Calculated properties

orthorhombic lanthanum yttriate was studied in GW (G₀W₀@HSE06), where its calculated electronic band gap equals 6.97 eV. Within r2SCAN meta-GGA, Hf₃C₂N (P-3m1, trigonal) (remark: without LO-TO splitting) is found to have a highest-frequency Γ mode without LO–TO splitting of 660 1/cm. Rb2NaIrCl6 (I4/m) was studied in DFT (PBEsol), where its minimum optical phonon frequency ω_min at the Γ point (imaginary modes negative) equals 31.39 1/cm, its mean high-frequency relative permittivity equals 3.270 and its mean long-wavelength refractive index equals 1.808. Cu₃Ni (I4/mmm, tetragonal) was studied in WC, where its density of states within about 0.2 eV of the Fermi energy equals 0.454 states/eV per atom and its avg. Fermi velocity v_F equals 5.469 10⁵ m/s. Ta2Nb3CN4 (P3m1) was studied in AM05, where its density of states within about 0.2 eV of the Fermi energy equals 0.309 states/eV per atom. SrMg₂Sn₂ (I4/mmm, tetragonal) was studied in HSE06 hybrid DFT, where its calculated electronic band gap equals 0.00 eV. YScCuAg (F-43m, cubic) was studied in PET-OMat-S (machine-learned potential), where its volume equals 20.8 Å^3/atom. Within AM05, Sn2V2CGe3 (Pmm2) (remark: doubtful: it includes the strain energy of another functional's geometry) is found to have a formation energy per atom of 0.55 eV/atom. NaLiBe2P2 (P-3m1) was studied in MACE-MPA-0 (machine-learned potential), where its elastic tensor component C44 equals 24.25 GPa, its isotropic Poisson ratio (VRH) equals 0.226, its speed of sound (longitudinal, polycrystalline) equals 7.596 km/s, its shear sound speed (polycrystalline) equals 4.519 km/s and its Θ_D (elastic) equals 596.8 K. HfTiSi₂O₈ (I-4m2, tetragonal) was studied in PET-OMAD-S (machine-learned potential), where its bulk elastic modulus equals 226 GPa. Within MS1, Ca₂MoCuN₂ (Pmmm, orthorhombic) (remark: doubtful: it includes the strain energy of another functional's geometry) is found to have a formation energy per atom of -0.20 eV/atom. Al₃As₂Sb (P3m1, trigonal) ((0001) biaxial strain, ε = +2%) was studied in MS2, where its calculated min. direct gap equals 1.230 eV. Within r2SCAN meta-GGA, Mg₂ZnHgS₄ (P-42m, tetragonal) is found to have a minimum optical phonon frequency ω_min at the Γ point (imaginary modes negative) of 44.45 1/cm. Within r2SCAN meta-GGA, diindium selenide (P-3m1, trigonal) is found to have a minimum optical phonon frequency ω_min at the Γ point (imaginary modes negative) of 81.07 1/cm. ZrSiGe₂O₈ (Immm, orthorhombic) (at p = 5 GPa) was studied in PET-OMat-S (machine-learned potential) (remark: without LO-TO splitting), where its highest-frequency Γ mode without LO–TO splitting equals 863 1/cm. SrScPt₂Zn (F222, orthorhombic) was studied in MS0, where its calculated electronic band gap equals 0.00 eV.